crystal, symmetry, case, method, remark, result, observed
PtS2, R-3m, "2D sheet, layer count 1", TASK, doubtful, effective mass of electrons 0.43 m₀, -
BaMgS2, Pnma, "(001) surface, 6.9 Å film", r2SCAN, -, surface energy 0.61 J m-2, -
MgSc2Co, P4/mmm, -, PBEsol, doubtful, ⟨v_F⟩ 3.496 10⁵ m/s, -
SnMoSe4, Cm, -, LDA, -, density of states N(E) averaged over approximately E_F ± 0.4 eV 0.501 states/eV per atom, -
(001) SrPdIn surface, Pnma, 16.9 Å thin film, PET-OMat-S (machine-learned potential), -, surface energy 0.68 J m-2, -
Ge6SnSe8, -, "neutral Se vacancy (next to 2 Ge and 1 Sn) in a sheet, 30-atom cell", HSE06, -, ionisation energy 5.62 eV, -
(0001) BaPb3 surface, R-3m, 22.9 Å thin film, r2SCAN, -, surface energy 0.36 J m-2, -
(10-10) GaAl2As3 surface, P63mc, 3.5 Å thin film, PBEsol+D3(BJ), doubtful: it includes the strain energy of another functional's geometry, surface energy 0.84 J m-2, -
CoNi2AgAl4, P4/mmm, "neutral Co vacancy, 32-atom cell", r2SCAN, doubtful, net spin magnetic moment per cell 3.579 μ_B, -
CdI2, P-3m1, "substitutional chlorine on the iodine site (ClI) (site 2 of 5), substitution level 1/30", r²SCAN+rVV10, doubtful: it includes the strain energy of another functional's geometry, substitution energy -0.54 eV, -
α-MgCl2, R-3m, "2D sheet, layer count 1", r²SCAN+D3(BJ), -, calculated band gap 7.09 eV, bulk MgCl2 (R-3m): band gap = 9.2 eV
(110) HfTiCu surface, P4/nmm, 10.8 Å thin film, MS0, -, workfunction 3.88 eV, -
Ba3Li2ZnCd3Ga6, C2, -, HSE06, doubtful: it includes the strain energy of another functional's geometry, mixing enthalpy with respect to Imm2 BaZnCdGa2 and Imm2 BaLiCdGa2 -0.752 meV per atom, -
Cd3Zn2Te3Se2, Cm, -, GAM, -, ΔH_f -0.41 eV/atom, -
Sr2Au3Al4Sb, P-4m2, "neutral hydrogen in an interstitial position (H_i), vs. pure elements, 30 atoms/cell", HSE06, doubtful: it includes the strain energy of another functional's geometry, formation enthalpy 0.15 eV, -
H6Cu3ZnO6Cl2, P-3m1, "neutral oxygen monovacancy (VO), supercell size: 36 atoms", HSE06, doubtful, calculated width of the largest electronic gap close to E_F 1.826 eV, -